| formula | space group | case | functional | remark | result | observed |
|---|---|---|---|---|---|---|
| AgH | P6_3/mmc | - | WC | - | calculated band-gap energy 0.00 eV | - |
| Sn2Cu | Pnnm | - | r²SCAN | - | average volume per atom 22.3 Å³ per atom | - |
| ScGaLi2O4 | P2/m | - | HSE06 | - | calculated smallest direct gap 5.755 eV; VRH shear modulus G 72.93 GPa; E_VRH 183.6 GPa; Hill-averaged Poisson ratio 0.259; aggregate compressional wave velocity V_P 7.280 km s⁻¹; polycrystalline shear wave velocity 4.154 km s⁻¹ | - |
| SnPb4S3Te2 | Imm2 | - | revPBE0 | - | calculated band-gap energy 1.41 eV | - |
| Heusler Fe2MnSi | - | under uniaxial strain of +1.5% in the [001] direction | MS0 | - | DOS within ~0.2 eV of E_F 0.358 states/eV per atom; avg. Fermi velocity v_F 2.153 10⁵ m/s; spin polarization around the Fermi energy 99.99 %; highest spin moment of any atom 2.449 μB; total energy per atom referenced to zero strain -22.96 meV/atom; uniaxial stress (+ tensile, − compressive) -7.516 GPa | - |
| GeSiC | P3m1 | under uniaxial strain of -3% in the [0001] direction | GFN1-xTB (tight binding) | without LO-TO splitting | top zone-centre optical mode 708 cm⁻¹ | - |
| GaNiY | P-6m2 | - | optB86b-vdW | - | average volume per atom 18.4 Å³ per atom | - |
| SnLiRbCl6 | P312 | under 2 GPa pressure | r²SCAN | without LO-TO splitting | top zone-centre optical mode 338 cm⁻¹ | - |
| GaTe | R-3m | +1.5% uniaxial strain along [11-20] | LDA | - | lowest zone-centre optic mode frequency (negative when imaginary) 46.31 cm⁻¹ | - |
| SnHf2C | R3m | - | PBEsol | - | formation enthalpy -0.83 eV/atom | - |
| Al5Nb | R-3c | - | MS1 | - | DOS within ~0.4 eV of E_F 0.272 states/eV per atom | - |
| Ag3CrS4 | P-43m | keeping the CrAg3Se4 lattice | HSE06 | - | calculated band-gap energy 0.00 eV | - |
| La2CaTe3 | P-3m1 | +5.4% shear, axes [0001] and [1-100] | PET-OMat-S (machine-learned potential) | - | total energy per atom referenced to zero strain 12.19 meV/atom; σ_shear 2.180 GPa | - |
| Ti3Ru4Ir | R-3m | - | PBEsol | - | average volume per atom 14.1 Å³ per atom | - |
| CaF2 | Fm-3m | under uniaxial strain of +0.75% in the [110] direction | HSE06+BSE | - | binding energy of the lowest zero-momentum exciton 1.317 eV; spectral position of the lowest-energy bright exciton 8.343 eV; refractive index at 589 nm including excitonic effects 1.573 | unstrained CaF2 (Fm-3m): exciton binding energy = 1 eV (single crystal, from exciton peak to conduction band bottom, spectra accuracy about 0.6 eV, X-ray emission/quantum yield spectra); unstrained CaF2 (fluorite, Fm-3m): refractive index = 1.434 (visible light) |
| W2P3 | P-6m2 | - | MACE-MPA-0 (machine-learned potential) | - | lowest zone-centre optic mode frequency (negative when imaginary) 85.08 cm⁻¹ | - |
| MgSr2Sb2 | Cmc2_1 | - | PBEsol | - | lowest zone-centre optic mode frequency (negative when imaginary) 58.74 cm⁻¹ | - |
| ZnCdTe2 | R3m | - | DD-r2SCANH | - | calculated smallest direct gap 1.766 eV | - |
| Nb2YK2CsO8 | P-3m1 | - | PBEsol | - | formation enthalpy -2.67 eV/atom | - |
| V2MgO6 | C2/m | under uniaxial strain of -3.6% in the [100] direction | r²SCAN | - | directionally averaged long-wavelength refractive index 2.002 | - |
| PtNaPO4 | I4/mcm | - | MACE-MPA-0+D3(BJ) (machine-learned potential) | - | bulk modulus K 43 GPa | - |
| Ga6P2AsSb3 | P3m1 | - | SevenNet-l3i5 (machine-learned potential) | - | average volume per atom 25.2 Å³ per atom | - |
| SnNi5 | Cmmm | - | HISS | doubtful: the cell isn't fully relaxed | average volume per atom 13.0 Å³ per atom | - |
| AgAuSn | R-3m | - | PBEsol | - | bulk modulus K 82 GPa | - |